Calculated properties

* Mg3ZnSe2S2 in P4/mmm: DFT (PBE) (remark: doubtful) electronic DOS in a window of about ±0.4 eV centered on the Fermi energy 0.043 states/eV per atom
* Si2CGe in P3m1: revPBE electronic DOS in a window of about ±0.4 eV centered on the Fermi energy 0.187 states/eV per atom
* 1T-platinum ditelluride, neutral Ptᵢ center, periodic cell with 27 atoms: PBE+D3(BJ) (remark: doubtful: the average over energy may be far from the value at the Fermi level itself, and can even change the other way) electronic DOS in a window of about ±0.4 eV centered on the Fermi energy 0.447 states/eV per atom
* orthorhombic Zn₂Zr₄NiPdIn₂ in Amm2: DFT (PBE) electronic DOS in a window of about ±0.4 eV centered on the Fermi energy 0.653 states/eV per atom
* hexagonal Ni₂Al₅ in P6₃/mmc, Fe_{Ni} center (9-fold site), 1-in-8 replacement: DFT-LDA electronic DOS in a window of about ±0.4 eV centered on the Fermi energy 0.345 states/eV per atom
* trigonal HfWC in P3m1, N_{C} center, 1-in-9 replacement: DFT (r2SCAN) electronic DOS in a window of about ±0.4 eV centered on the Fermi energy 0.319 states/eV per atom
* orthorhombic Ti₂Ni₂SiGe in Pmn2₁: RPBE electronic DOS in a window of about ±0.4 eV centered on the Fermi energy 0.560 states/eV per atom
* monoclinic Ge₃C in Cm, In_{Ge} center (site 1 of 12), 1-in-36 replacement: DFT (r2SCAN) electronic DOS in a window of about ±0.4 eV centered on the Fermi energy 0.086 states/eV per atom